First-principles data

According to DFT (PBEsol), Cu2CdGeO4 [P-3m1] has a total magnetic moment per atom of 0.08 Bohr magnetons per atom. At the PET-OMat-S (machine-learned potential) level, FeCo2Ni [R-3m] shows a B_0 of 142 GPa. According to DFT (PBEsol), Nb2W5 [C2/m, #12] ((010) in-plane biaxial strain of -1.5%) has a largest Nb–ligand distance in the first coordination shell of 2.775 angstrom and an ε_⊥ (normal to the (010) plane) of 1.375 %. According to DFT (PBE), PtNi2 [Cmcm, #63] (remark: doubtful: it includes the strain energy of another functional's geometry) has an E_form of -0.02 eV/atom.